We ran r2SCAN on orthorhombic AlAuLu [Pnma] and found that its bulk modulus is 111 GPa. When orthorhombic Sn6CoSc2 [Cmmm] is calculated with r2SCAN, the bulk modulus is 74 GPa. We ran r2SCAN on Sc2ZnAl3 [P63/mmc] and found that its bulk modulus is 93 GPa. When BeSiO3 [Cc] (no spin) is calculated with r2SCAN, the bulk modulus is 88 GPa. We ran r2SCAN on tetragonal ZnAg2Ti6 [I4/mmm] (NM calculation) and found that its bulk modulus is 122 GPa. We ran r2SCAN on VMoCr2Ge [Amm2] and found that its bulk modulus is 147 GPa. We ran r2SCAN on cubic GaCr3C [Pm-3m] (NM calculation) and found that its bulk modulus is 243 GPa. We ran r2SCAN on tetragonal Re2Ta3C3 [I4/mmm] and found that its bulk modulus is 349 GPa. We ran r2SCAN on cubic NiBe (nickel beryllide) [Fd-3m] and found that its bulk modulus is 188 GPa. We ran r2SCAN on monoclinic PbB6O4N4 [C2] and found that its bulk modulus is 86 GPa. We ran r²SCAN+rVV10 on trigonal CdTl2O2 [P-3m1] and found that its bulk modulus is 45 GPa. We ran r2SCAN on HfIrGa2 [Cmcm] and found that its bulk modulus is 167 GPa. When monoclinic NaSi2As2 [C2/m] is calculated with r2SCAN, the bulk modulus is 45 GPa. We ran r2SCAN on orthorhombic RuTaP [Pnma] (NM calculation) and found that its bulk modulus is 285 GPa. We ran r²SCAN+rVV10 on rhombohedral LaOI (lanthanum oxyiodide) [R-3m] and found that its bulk modulus is 34 GPa. When hexagonal BeScC [P63/mmc] is calculated with PBE, the bulk modulus is 165 GPa. We ran PBE on orthorhombic AlGa2Pt4Pd [Pbam] and found that its bulk modulus is 181 GPa. When tetragonal Sn2Ir4Gd [I4/mcm] is calculated with PBE, the bulk modulus is 148 GPa. In experiments on CaSiO3 (Pm-3m), the bulk modulus is 246 GPa (perovskite, from high-pressure compression data, K0' = 4, not quenchable). When cubic CaSiO3 perovskite [Pm-3m] is calculated with PBE, the bulk modulus is 216 GPa. We ran r²SCAN+rVV10 on rhombohedral Rb2TiB2O6 [R-3m] (NM calculation) and found that its bulk modulus is 88 GPa. When orthorhombic Pt2PdBa2B2 [Cmcm] is calculated with r2SCAN, the bulk modulus is 104 GPa. We ran r²SCAN+rVV10 on tetragonal OsCs2O2Cl4 [I4/mmm] and found that its bulk modulus is 15 GPa. When Lu2Zn17 [R-3m] is calculated with r2SCAN, the bulk modulus is 98 GPa. We ran PBE on cubic RhCe [Pm-3m] and found that its bulk modulus is 97 GPa. When 1T-lithium titanium disulfide is calculated with PBE, the bulk modulus is 67 GPa. When cubic ReV [Pm-3m] is calculated with r2SCAN, the bulk modulus is 305 GPa. We ran r2SCAN on cubic AlRu2Pa [Fm-3m] and found that its bulk modulus is 193 GPa. When Ba2ZnF6 [I4/mmm] is calculated with r²SCAN+rVV10, the bulk modulus is 72 GPa. We ran r2SCAN on Au2O3 [Fdd2] and found that its bulk modulus is 104 GPa. We ran r2SCAN on orthorhombic Mo2TaB4 [Immm] and found that its bulk modulus is 322 GPa. We ran r²SCAN+rVV10 on triclinic Mo3O8Cl2 [P1] and found that its bulk modulus is 34 GPa. We ran r2SCAN on tetragonal In5CoSr [P4/mmm] and found that its bulk modulus is 56 GPa.